First-principles data

compound; symmetry; functional; splitting between the spin-up and spin-down conduction band minima [eV]; energy separation to the next conduction band at the CBM [eV]; minimum splitting between the top two valence bands near the VBM [eV]; m_h* along the lightest direction [m0]; largest principal effective mass of holes [m0]; depth of the highest opposite-spin valence state below the valence band maximum [eV]
Bi4GeS7; C2/m, no. 12; DFT (r2SCAN); 0.00; 0.27; 0.67; 0.48; 1.42; 0.00
Mg2PN3; Cmc21; a calculation of effective masses (r²SCAN on HSE06's structure, without spin-orbit coupling); 0.00; 0.85; 0.00; 0.84; 1.94; 0.00
CuIn2PS2; I-4m2, no. 119; a calculation of effective masses (r²SCAN on HSE06's structure, without spin-orbit coupling); 0.00; 1.88; 0.00; 0.95; 1.33; 0.00
Zn5SeS4; I-4, no. 82; a calculation of effective masses (r²SCAN on HSE06's structure, without spin-orbit coupling); 0.00; 3.22; 0.00; 0.78; 0.79; 0.00
BaCu2GeS4; P3_121, no. 152; a calculation of effective masses (r²SCAN on HSE06's structure, without spin-orbit coupling); 0.00; 0.64; 0.00; 0.93; 6.84; 0.00
RaCu2GeS4; P3_121, no. 152; a calculation of effective masses (r²SCAN on HSE06's structure, without spin-orbit coupling); 0.00; 0.85; 0.00; 1.01; 7.40; 0.00
Zn3BeSe4; P-43m; a calculation of effective masses (r²SCAN on HSE06's structure, without spin-orbit coupling); 0.00; 0.95; 0.00; 0.76; 0.76; 0.00
BaZnBe2O4; P-62c; a calculation of effective masses (r²SCAN on HSE06's structure, without spin-orbit coupling); 0.00; 0.35; 0.00; 1.49; 1.62; 0.00
wurtz-stannite Li2CdSnS4; -; a calculation of effective masses (r²SCAN on HSE06+D3's structure, without spin-orbit coupling); 0.00; 0.61; 0.00; 1.67; 1.84; 0.00
Ca2GaSbN4; Pmn2_1, no. 31; a calculation of effective masses (r²SCAN on HSE06's structure, without spin-orbit coupling); 0.00; 2.07; 0.00; 1.36; 16.11; 0.00
magnesium zinc sulfide MgZn2S3; Cmc2_1, no. 36; a calculation of effective masses (r²SCAN on HSE06's structure, without spin-orbit coupling); 0.00; 0.94; 0.00; 1.38; 1.53; 0.00